* SiH4 adsorbed on aminated monoclinic HfO2(001), with 3.8 bridging NH2 and 3.8 bridging OH per nm², coverage 0.95 per nm², intact: r2SCAN+rVV10 (remark: the surface is metastable, as it has a lower form) d$_{min}$(H_ads-Hf_surf) 2.64 angstrom, largest change in Si–H bond distance upon adsorption 0.005 angstrom